First-principles data

diamond-cubic Ge (Fd-3m), Au on Ge's site, at the measured lattice, charge 0, spin 1/2, about Cs symmetry, nucleus: Ge with 4 Ge at 2.44 to 2.45 Å, 2.44 Å from the atom with the most spin, mean of 2 alike
functional: r2SCAN on HSE06 geometries
remark: sensitive to the k-mesh
integrated spin magnetization in the atom's Voronoi volume: 0.037 electrons

ferroelectric orthorhombic HfO₂, N(O)-N(O) pair, charge +1, spin 1/2, on the O site with 3 Hf at a mean 2.10 Å and the O site with 3 Hf at a mean 2.10 Å, about C1 symmetry, nucleus: Hf with 6 O at 2.04 to 2.25 Å and 1 N at 2.35 Å, 3.2 Å from the atom with the most spin
functional: HSE06 hybrid DFT
remark: the electron may be partly the host's own
integrated spin magnetization in the atom's Voronoi volume: 0.036 electrons
s-orbital spin population in the atom's PAW sphere: 0.002 electrons
p-orbital spin population in the atom's PAW sphere: 0.003 electrons
d-projected spin magnetization within the atom's PAW sphere: 0.026 electrons